Calculated properties

Q: What does r2SCAN+rVV10 give for a substrate-free HfO₂ film 6 cation layers thick, cut parallel to the (010) plane of the monoclinic P21/c crystal (with 1 HCl taken up on each face per 26 Å² cell) (remark: not checked against measurements)?
A: The mean bond length of Cl bound to 2 cations (at the surface) is 2.58 Å, the mean Bader charge of Cl bound to 2 cations (at the surface) is -0.66 e, the mean bond length of O bound to 2 cations (at the surface) is 2.01 Å, the mean Bader charge of O bound to 2 cations (at the surface) is -1.24 e, the mean bond length of O bound to 3 cations (at the surface) is 2.12 Å and the mean Bader charge of O bound to 3 cations (at the surface) is -1.31 e.

Q: What does r2SCAN+rVV10 give for a substrate-free Hf₀.₅Zr₀.₅O₂ film 5 cation layers thick, cut parallel to the (-111) plane of the monoclinic P21/c crystal (Hf and Zr in alternate planes, with 1 × (O replaced by 2 Cl) on each face per 44 Å² cell) (remark: not checked against measurements)?
A: The mean bond length of Cl bound to 2 cations (at the face with the lower vacuum level) is 2.66 Å, the mean Bader charge of Cl bound to 2 cations (at the face with the lower vacuum level) is -0.68 e, the mean bond length of O bound to 3 cations (at the face with the lower vacuum level) is 2.11 Å, the mean Bader charge of O bound to 3 cations (at the face with the lower vacuum level) is -1.31 e, the mean bond length of O bound to 4 cations (at the face with the lower vacuum level) is 2.18 Å and the mean Bader charge of O bound to 4 cations (at the face with the lower vacuum level) is -1.34 e.